Computed values

Cmcm Ta3N5(001) on R-3m B6P(01-12)
functional: r²SCAN+rVV10 with HSE06 band edges
valence band discontinuity ΔE_v (positive if higher in Ta3N5): -0.816 eV
conduction band discontinuity ΔE_c (positive if higher in Ta3N5): -1.78 eV